MgSc2Co in P4/mmm, Zr substituting for Sc, 1 in 16 by HSE06 (remark: doubtful: it includes the strain energy of another functional's geometry) -> substitution energy 0.26 eV
Fe3Al in Fm-3m, Ir substituting for Fe (next to 8 Fe), 1 in 24 by MACE-MPA-0 (machine-learned potential) -> substitution energy 0.28 eV
Li1 O9 Ru2 Sr3 in P$\bar{3}$, no. 147, W on the Sr site ($\mathrm{W_{Sr}}$) (site 1 of 2), 1 out of 9 by r²SCAN (remark: doubtful: the cell's symmetry or starting geometry may have kept it from a lower structure) -> substitution energy 4.60 eV
Cu2 O3 Sr1 in Cmmm, no. 65, Sc on the Cu site ($\mathrm{Sc_{Cu}}$), 1 out of 12 by PET-OMAD-S (machine-learned potential) -> substitution energy -5.77 eV
bixbyite indium sesquioxide in Ia$\bar{3}$, no. 206, Ru on the In site ($\mathrm{Ru_{In}}$) (site 1 of 2), 1 out of 16 by r2SCAN+rVV10 (remark: doubtful: it includes the strain energy of another functional's geometry) -> substitution energy 2.94 eV
Nb1 Zn6 Zr1 in P4/mmm, no. 123, Ag on the Zn site ($\mathrm{Ag_{Zn}}$) (next to 4 Nb and 8 Zn), 1 out of 24 by PBEsol -> substitution energy 0.89 eV
molybdenum phosphide in P3m1, no. 156, Zr on the Mo site ($\mathrm{Zr_{Mo}}$), 1 out of 18 by SOGGA (remark: doubtful: it includes the strain energy of another functional's geometry) -> substitution energy -0.65 eV
Ag1 Co4 Ta1 in F$\bar{4}$3m, no. 216, Cu on the Ag site ($\mathrm{Cu_{Ag}}$), 1 out of 4 by LDA (remark: doubtful: it includes the strain energy of another functional's geometry) -> substitution energy -0.40 eV
Ga1 Ni1 V1 in P$\bar{6}$m2, no. 187, Pb on the Ga site ($\mathrm{Pb_{Ga}}$), 1 out of 12 by PBEsol -> substitution energy 2.28 eV
Cs1 In3 in F222, no. 22, Sn on the In site ($\mathrm{Sn_{In}}$) (6-fold site), 1 out of 18 by PBEsol -> substitution energy 0.19 eV
Ag6 Al1 Mg1 in P4/mmm, no. 123, Hg on the Al site ($\mathrm{Hg_{Al}}$), 1 out of 4 by PBEsol -> substitution energy 0.36 eV
P6 Pt4 Sr1 in C2/c, no. 15, La on the Sr site ($\mathrm{La_{Sr}}$), 1 out of 4 by HSE06 -> substitution energy -0.31 eV
Sr3Sc4O9 in R3, Hg substituting for Sc (site 2 of 4), 1 in 8 by PBEsol -> substitution energy 9.35 eV
Al1 Hf1 In1 Ti1 in P4mm, no. 99, Zr on the Hf site ($\mathrm{Zr_{Hf}}$), 1 out of 8 by PBEsol -> substitution energy -0.23 eV
Pt4 Sc5 Sn1 in P4/mmm, no. 123, Hf on the Sc site ($\mathrm{Hf_{Sc}}$) (site 3 of 3), 1 out of 20 by PET-OMAD-S (machine-learned potential) -> substitution energy 0.68 eV
Fe1 Nb6 Sn2 in P31m, no. 157, Cd on the Sn site ($\mathrm{Cd_{Sn}}$), 1 out of 6 by HSE06 -> substitution energy 1.69 eV